Simulation summary

Within ωB97X-D3(BJ), the gas-phase reaction BBr3 + CH3OH → BBr2OCH3 + HBr is found to have a ΔrS(298 K, 1 bar) of -7.8 J/(mol K) and a zero-point energy correction to the reaction enthalpy of -6.8 kJ/mol.